{"compound": "iron antimonide Fe₂Sb₃", "space_group": "R3̄c, No. 167", "system": "(101̄1)-oriented surface, 7.8 Å film", "method": "r²SCAN", "DOS within ~0.2 eV of EF [states/eV per atom]": 0.578, "spin polarization around the Fermi energy [%]": -18.58, "highest spin magnetic moment among all atomic sites [Bohr magnetons]": 2.616}
{"compound": "Ca-Mg-Cu compound CaMg₂Cu₄", "space_group": "I4/mmm, No. 139", "system": "(100)-oriented surface, 6.6 Å film", "method": "HSE06", "remark": "doubtful", "DOS within ~0.2 eV of EF [states/eV per atom]": 0.419}
{"compound": "Hf-Ga compound HfGa₂", "space_group": "Cmmm, No. 65", "method": "TM", "DOS within ~0.2 eV of EF [states/eV per atom]": 0.310}
{"compound": "HfAgZn", "system": "(10-10) film, about 13 Å thick (on the ordered crystal's own axes)", "method": "HSE06", "DOS within ~0.2 eV of EF [states/eV per atom]": 0.626}
{"compound": "indium gallium arsenide InGaAs₂", "space_group": "R3̄m, No. 166", "system": "(112̄0)-oriented surface, 3.9 Å film", "method": "r2SCAN+SOC", "remark": "doubtful", "DOS within ~0.2 eV of EF [states/eV per atom]": 0.224}
{"compound": "Ag-Cu-In compound Ag₂Cu₂In", "space_group": "R3̄m, No. 166", "system": "(101̄1)-oriented surface, 5.0 Å film", "method": "PBEsol", "DOS within ~0.2 eV of EF [states/eV per atom]": 0.327}
{"compound": "Mg-Ag-Cu compound MgAg₂Cu", "space_group": "Fm3̄m, No. 225", "system": "(110)-oriented surface, 8.9 Å film", "method": "SOGGA", "DOS within ~0.2 eV of EF [states/eV per atom]": 0.405}
{"compound": "Hf-Rh-Cu compound Hf₃RhCu₂", "space_group": "P4/mmm, No. 123", "system": "(101)-oriented surface, 9.2 Å film", "method": "r²SCAN", "DOS within ~0.2 eV of EF [states/eV per atom]": 0.968}
{"compound": "Ta2Pd", "space_group": "Fmmm", "system": "(100) surface, 12.7 Å film", "method": "optB88-vdW", "DOS within ~0.2 eV of EF [states/eV per atom]": 0.910}
{"compound": "La-Pt-Ga compound LaPtGa₃", "space_group": "I4mm, No. 107", "system": "(100)-oriented surface, 10.8 Å film", "method": "r2SCAN+SOC", "DOS within ~0.2 eV of EF [states/eV per atom]": 0.549}
{"compound": "Ti-Ta-Nb-Ru compound TiTaNbRu₃", "space_group": "P4mm, No. 99", "system": "(110)-oriented surface, 6.5 Å film", "method": "vdW-DF2", "remark": "doubtful", "DOS within ~0.2 eV of EF [states/eV per atom]": 0.890}
{"compound": "Pt-Cu compound PtCu₆", "space_group": "R3̄, No. 148", "method": "HSEsol", "DOS within ~0.2 eV of EF [states/eV per atom]": 0.225}